Compound & Symmetry & Case & Theory & WF [eV] \\
\hline
RhCu4Al5 & P4/m & (110) surface, 13.9 Å film & r2SCAN & 4.25 \\
(110) Zr$_{2}$PdAl surface & P4/mmm & 6.4 Å film & r2SCAN & 3.90 \\